Calculated properties

Crystal, Symmetry, Method, mh* (harmonic average over directions) [mₑ]
Be2SnSiPAs3, No. 1, r2SCAN meta-GGA, 0.230